First-principles data

Within PBEsol (partly with r²SCAN force constants) + T-matrix and Boltzmann transport, Sb on In's site in ZnInGaO4 [R3m] (ordered model, charge +2, no free-carrier scattering, 1e20 defects/cm³, 300 K, relaxation-time approximation) (remark: the same calculation in r2SCAN missed its lab check on dopants that give free carriers; the defect's scattering is probably a little low; the real, disordered material conducts heat much less well) is found to have a MFP at the 50% point of the phonon thermal conductivity accumulation function of 190 nm.